Simulation summary

Formula  Symmetry  Case  Method  Remark  Result
amorphous oxide with a metal composition of In:Ga:Zn = 3:1:2  -  O atom (bonded to 3 In and 1 Zn at 1.94 to 2.25 Å), non-defective cell, melt-quench realization 4  LAK on r2SCAN geometries  such values missed their lab check; a learned potential made the glass  nuclear quadrupole coupling constant C_Q of ¹⁷O 1.28 MHz
gaseous InMeBr⁺  -  singlet, cation of: bromo(methyl)indium  ωB97X-D3(BJ)  -  zero-point vibrational energy (ZPVE) 1.012 eV; lowest harmonic frequency 100 1/cm; highest harmonic vibrational frequency 3201 1/cm
gas-phase dissociative electron attachment e⁻ + WF5(SMe) → WF5 + SMe⁻  -  -  ωB97M-V//ωB97X-D3(BJ)  not checked against measurements; far from the other functionals  0 K thermochemical threshold energy 0.33 eV
gaseous Sn(allyl)Me3  -  -  PBE0-D3(BJ)  -  permanent dipole moment 0.91 D; E(HOMO) -6.47 eV; calculated energy difference between the LUMO and the HOMO 6.10 eV; vibrational zero-point energy 466.4 kJ/mol; S°_298 470 J/(mol K); ω of the strongest IR band (harmonic) 778 1/cm
V_O near the a-SiO2/a-InGaZnO4 interface, model 2  -  5.4 Å into the amorphous SiO2 from interface 1, total charge 0, reaction: Si-Si + HCl → Si-Cl + H-Si  DFT (r2SCAN)  one path at one site in one model; may include a change elsewhere in the stack; only H's modes are counted; not checked against measurements  ZPE(TS) − ZPE(initial state), H isotope -0.051 eV; ΔZPE of the forward barrier for D -0.036 eV; ZPE correction to the reverse activation energy (H) -0.101 eV; zero-point correction to the reverse barrier with deuterium -0.072 eV; ZPE(final state) − ZPE(initial state), H isotope 0.050 eV; ΔE_ZPE (reaction, D) 0.035 eV
GaN  -  substitutional S on the N site, charge state +1  DFT (r2SCAN)  -  smallest eigenvalue of the on-site force-constant matrix of S 16.4 eV/Å²; middle eigenvalue of the on-site force-constant matrix of S 16.4 eV/Å²; on-site IFC of S (stiffest axis) 16.6 eV/Å²
Si(001) with an overlayer of HfO2  -  Si atom (bonded to 1 O at 1.61 Å and 3 Si at 2.35 to 2.40 Å; 0.5 Å into the Si from the interface) in a stack  hybrid DFT (HSE06)  one small model of the interface  q_Si (IAO, ground state) 0.63 e
InGaZnO4  P2/m  Ga–Zn complex (Ga_Zn–Zn_Ga), Ga and Zn ordered in rows, charge +1, spin 1/2, about C1 symmetry, nucleus: Ga with 5 O at 1.88 to 2.01 Å, 1.95 Å from the atom with the most spin  PBEsol on HSE06 geometries  the isotropic part lacks core polarization  Fermi contact term for ⁶⁹Ga -44.9 MHz; Ga-69 dipolar hyperfine constant A_dip (A∥ = A_iso + 2A_dip) -0.28 MHz
4-cation-layer free-standing (001) slab of C2/m θ-Al2O3  -  indexing cell: 11.8 × 2.9 × 5.6 Å, adsorbates: none  r2SCAN+rVV10  not checked against measurements; it may have no barrier to the lower form; only metastable  out-of-plane distance between metal-ion layers 1 and 2, numbered from each free surface and averaged over the two 2.690 Å; out-of-plane distance between metal-ion layers 2 and 3, numbered from each free surface and averaged over the two 2.829 Å
amorphous HfO2 with 6.7 OH per nm²  -  reaction O-H* + Hf(NMe2)4 → O-Hf(NMe2)3* + HNMe2 (Hf(NMe2)4 = tetrakis(dimethylamido)hafnium) at a full inhibitor layer of ethanol (bound by EtOH + OH* → C2H5O* + H2O; 5.9 per nm²), less one molecule per cell,, 1.19 nm² cell, gas at 10 Pa  transition-state theory on r2SCAN+rVV10  not checked against measurements; an unconfirmed saddle; one patch of a glass that a learned potential made; the separated products may be too high; with estimated vibrations  log10 of the net turnover frequency in s⁻¹ at 150 °C, neglecting competing reactions -7.0; log10 of the net turnover frequency in s⁻¹ at 250 °C, neglecting competing reactions -6.7; log10 of the net turnover frequency in s⁻¹ at 350 °C, neglecting competing reactions -6.4
the gas-phase dissociative ionization e⁻ + PdMe → Pd + CH3⁺ + 2 e⁻  -  -  CCSD(T)//ωB97X-D3(BJ)  not checked against measurements  0 K thermochemical threshold energy 11.71 eV
gaseous ZnEt2(thf)  -  name: diethyl(tetrahydrofuran)zinc  binary-encounter-Bethe (BEB) theory on Hartree-Fock orbitals with an ωB97M-V threshold  not checked against measurements  total electron impact ionisation cross-section at 70 eV 25.3 Å²; total electron impact ionisation cross-section at 100 eV 24.9 Å²; total electron impact ionisation cross-section at 200 eV 20.3 Å²; total electron impact ionisation cross-section at 500 eV 12.3 Å²; total electron impact ionisation cross-section at 1000 eV 7.60 Å²